| Crystal | System | Theory | Remark | Result |
|---|---|---|---|---|
| InBiPBr | sheet, two layers, turned 180°, Bi over Br | DFT-LDA | doubtful | density of states within about 0.2 eV of the Fermi level 0.198 states/eV per atom |
| NbSSe | sheet, two layers, parallel, Se over S | DFT-LDA | - | density of states within about 0.2 eV of the Fermi level 0.887 states/eV per atom; binding energy of the two layers 0.155 J/m² |
| VTe2 | sheet, two layers, parallel, Te over a deeper Te | PW91 | - | density of states within about 0.2 eV of the Fermi level 0.601 states/eV per atom; spin polarisation near the Fermi level 10.61 %; largest spin moment on one atom 1.155 μB |
| yttrium monochloride | sheet | DFT (PBE) | - | density of states within about 0.2 eV of the Fermi level 1.577 states/eV per atom |
| TaSe2 | sheet, two layers, turned 180°, Se over Se | SCAN | - | density of states within about 0.2 eV of the Fermi level 0.772 states/eV per atom |
| SnSTe | sheet | optB86b-vdW | - | density of states within about 0.2 eV of the Fermi level 0.427 states/eV per atom |
| PtTe | sheet | rev-vdW-DF2 | - | density of states within about 0.2 eV of the Fermi level 0.628 states/eV per atom |
| B₂S₂Te | sheet, double layer, interlayer rotation 180°, S at the B top site | revPBE+D3(BJ) | - | density of states within about 0.2 eV of the Fermi level 0.289 states/eV per atom |
| TaS2 | sheet, two layers, parallel, S over a hollow | DFT-LDA | - | density of states within about 0.2 eV of the Fermi level 0.746 states/eV per atom |
| titanium(IV) selenide | sheet, two monolayers in the same orientation, selenium above titanium | optB88-vdW | - | density of states within about 0.2 eV of the Fermi level 0.285 states/eV per atom |
| vanadium(IV) sulfide | sheet | DFT-LDA | - | density of states within about 0.2 eV of the Fermi level 0.788 states/eV per atom; largest spin moment on one atom 0.000 μB |
| cobalt ditelluride | sheet | rev-vdW-DF2 | - | density of states within about 0.2 eV of the Fermi level 0.608 states/eV per atom |
| gallium(III) antimonide | sheet | r²SCAN+D3(BJ) | - | density of states within about 0.2 eV of the Fermi level 0.385 states/eV per atom |
| GaCBr | sheet, bilayer, parallel stacking, Br over Br | PBE+D3(BJ) | doubtful | density of states within about 0.2 eV of the Fermi level 0.135 states/eV per atom |
| Ce2TeI2 | sheet, two layers, parallel, I over Te | DFT (PBEsol) | - | density of states within about 0.2 eV of the Fermi level 2.840 states/eV per atom; spin polarisation near the Fermi level 81.84 %; largest spin moment on one atom 1.027 μB |
| niobium disulphide | sheet | vdW-DF-cx | - | density of states within about 0.2 eV of the Fermi level 0.851 states/eV per atom |
| tin ditelluride | sheet, bilayer, parallel stacking, Te over Te | r²SCAN+D3(BJ) | doubtful | density of states within about 0.2 eV of the Fermi level 0.369 states/eV per atom |
| HfSeTe | sheet, two monolayers in the same orientation, tellurium above selenium | DFT-LDA | - | density of states within about 0.2 eV of the Fermi level 0.213 states/eV per atom |
| ferrous bromide | sheet, bilayer, parallel stacking, Br over Br | r²SCAN+rVV10 | - | density of states within about 0.2 eV of the Fermi level 0.837 states/eV per atom; spin polarisation near the Fermi level -100 %; largest spin moment on one atom 3.579 μB; binding energy of the two layers 0.137 J/m² |
| GeSb₂S₄ | sheet, double layer, interlayer rotation 180°, S at the Ge top site | DFT-LDA | - | density of states within about 0.2 eV of the Fermi level 0.108 states/eV per atom |
| MgSiS₃ | sheet, parallel-stacked bilayer with S directly above non-interfacial S | DFT-LDA | - | density of states within about 0.2 eV of the Fermi level 0.324 states/eV per atom |
| TaSTe | sheet, bilayer, parallel stacking, S over S | DFT-LDA | - | density of states within about 0.2 eV of the Fermi level 0.653 states/eV per atom |
| PtClBr | sheet, two monolayers in the same orientation, bromine above chlorine | r²SCAN+rVV10 | - | density of states within about 0.2 eV of the Fermi level 1.996 states/eV per atom |
| SnSeTe | sheet, double layer, interlayer rotation 180°, Te at the Se top site | PBE+D3(BJ) | - | density of states within about 0.2 eV of the Fermi level 0.393 states/eV per atom; binding energy of the two layers 0.221 J/m² |